DFT results

- Cu (Fm-3m), Ti_Cu + N_i defect complex, separated by 4.09 Å, 1 host atom adjacent to both, 6 Cu around N, 108-site supercell: r2SCAN d_min(N-Cu) 1.90 Å